* clean α-Al2O3(0001) surface, recoil ejection of Al from the surface, θ = 50° from the outward normal, φ random over open azimuths, highest atom Al with 3 Al-O surface bonds, 1.37 nm² cell, T = 0 K: RPBE on r2SCAN geometries (remark: not checked against measurements) ΔE for removal of neutral Al to infinity (all atoms frozen) 13.05 eV
* Mg at the coincidence interface of W(001) with TiN(001), one solute atom per 0.80 nm², matched at 8:9 surface cells, rotated by 45°, TiN strained by -0.2% and -0.2%: r²SCAN (remark: not checked against measurements; an idealized interface, with no sites tried inside the TiN) E_seg,FS (solute, bulk W substitutional site to W fracture surface, negative if bound) -3.24 eV
* polar orthorhombic (Pca21) ZrO2 with Sn on 6.25% of the cation sites, (001) film at +2% biaxial strain, one quasi-random Zr30Sn2O64 cell, uniform polarization reversal with the polar and spacer layers swapping roles: r2SCAN+rVV10 mean anion shift relative to the cation sublattice 0.482 Å, average dynamical charge per anion along the switching path -1.87 e
* ferroelectric t-PbZr0.5Ti0.5O3(001) (P4mm) between (001)-oriented nickel plates with no voltage across them, film of 17 cation planes with PbO ends, ordered alloy supercell, fcc Ni electrodes strained to match it, single polarization domain: r2SCAN+rVV10 (remark: not checked against measurements; an interface reacted) out-of-plane polarisation P_⊥ (film-centre structure, zero field) 84.9 μC/cm2, electric flux density at the center of the film 84.8 μC/cm2, out-of-plane strain at the film center relative to bulk with the same in-plane lattice parameters 0.2 %
* diamond cubic Si (space group Fd-3m, #227), (Ni_i + Zn_Si) complex, charge -1, spin 1/2, about Cs symmetry, nucleus: Si with 1 Ni at 2.32 Å, 3 Si at 2.33 to 2.36 Å and 1 Zn at 2.52 Å, 2.32 Å from the atom with the most spin, mean of 2 alike: DD-PBE0 on HSE06 geometries (remark: the isotropic part lacks core polarization) isotropic hyperfine constant a(²⁹Si) -32.4 MHz, anisotropic ²⁹Si hyperfine constant b (A∥ = a + 2b) -16.3 MHz
* amorphous SiBCN with 8% H (modelled as Si28B24N54C8H10), reaction B-N + HBr → B-Br + H-N of one molecule with one B-N bond, at one 1.44 Å bond picked as typical, with the attacked B bonded to 2 N and 1 C, and the leaving N to 2 B and 1 Si at angles of 98° and 129° to the bond: r2SCAN on r2SCAN+rVV10 geometries (remark: not checked against measurements; the glass is a bond-switching model; this glass's gap and easiest reactions may be those of defects) relative energy ΔE of the reactant complex (free gas + empty glass = 0) 2.62 eV
* elementary step ZrCl4(ads) + SiI3(ads) → ZrCl3(ads) + SiClI3(ads) on Si-terminated ZrSi2(021) (c < a < b axis setting): harmonic transition-state theory on RPBE//rev-vdW-DF2 (remark: close to its periodic image, so may depend on the cell's size; only an estimate, as no saddle converged; further bonds break past the saddle) 200 °C forward rate constant per site at unit coverages, log10(k/s⁻¹) 2.6, 300 °C forward rate constant per site at unit coverages, log10(k/s⁻¹) 4.4, 400 °C forward rate constant per site at unit coverages, log10(k/s⁻¹) 5.7, log10(k_rev/s⁻¹) at 300 °C, per site at unit coverages 9.8
* H-containing amorphous SiOCN (11 at.% H, simulated as Si40O40N18C10H14), reaction Si-O + H2S → Si-SH + H-O of one molecule with one Si-O bond, at a representative 1.66 Å Si–O bond, attacked Si coordinated by 2 O, 1 N and 1 C, leaving O by 2 Si, Si–O–Si angle 120°: rev-vdW-DF2 on r2SCAN+rVV10 geometries (remark: barely checked against measurements; the glass is a bond-switching model; probably about 0.2 eV too low, to judge by coupled cluster on molecules; the attacked bond doesn't fully break) transition state energy E_TS (referenced to the free gas and pristine glass) 2.37 eV, reaction barrier measured from the molecule's most stable state beside the bond 2.22 eV
* Ge(111), with one H on each top Ge atom, etch step (*Ge)GeHCl2 + H2O(g) → *GeH + GeHCl2(OH)(g) (H2O breaking the last Ge-Ge back bond), 1.25 nm² cell: r2SCAN+rVV10 (remark: so low a frequency is only rough) lower bound on the magnitude of the TS imaginary frequency 169 1/cm
* HfO2 (space group Pca21), Si on Hf's site next to a vacancy of O, charge -1, spin 1/2, on the O site with 3 Hf at a mean 2.10 Å, about C1 symmetry, nucleus: O with 3 Hf at 2.02 to 2.09 Å, 3.05 Å from the atom with the most spin: HSE06 (remark: the electron may be partly the host's own) ¹⁷O A_iso -13.2 MHz, ¹⁷O anisotropic HFCC A_aniso (A∥ = A_iso + 2A_aniso) -1.48 MHz, atomic spin population (Voronoi partitioning) 0.024 electrons, local s-channel spin population (PAW-sphere projection) 0.001 electrons, l = 1 component of the spin population in the atom's PAW sphere 0.006 electrons
* the reaction SiCl4* → SiCl3* + Cl* on Si-terminated NiSi2(111) precovered with 5.2 CH2CHCH2 per nm², 1.15 nm² cell: harmonic transition-state theory on optB88-vdW//rev-vdW-DF2 (remark: the same calculation in rev-vdW-DF2 missed its lab check on clean surfaces' barriers; the surface itself rearranges; the layer has a lower arrangement that the search missed; the search may have missed a lower arrangement of the layer; the barrier may be too low, as DFT didn't follow the whole path; may be too fast, as any rise to the separated fragments isn't counted) log₁₀ of the forward rate constant k_f (s⁻¹) at 200 °C -9.4, log₁₀ of the forward rate constant k_f (s⁻¹) at 300 °C -5.5, log₁₀ of the forward rate constant k_f (s⁻¹) at 400 °C -2.7
* amorphous Ga-Zn oxide (Ga:Zn = 5:1), O atom (bonded to 3 Ga; 2.83 Å from the defect) (the higher in coupling of 2 such) at an O vacancy holding one H (charge -1; as H on metal; the missing O was bonded to 2 Ga and 1 Zn; nearest metals Ga at 1.6 Å, Ga at 1.6 Å, Zn at 2.3 Å, Ga at 2.9 Å and Ga at 3.1 Å): HSE06 on r2SCAN geometries (remark: such values missed their lab check; a learned potential made the glass; metals trap two of the electrons) ¹⁷O quadrupole coupling C_Q (eQV_zz/h) 6.18 MHz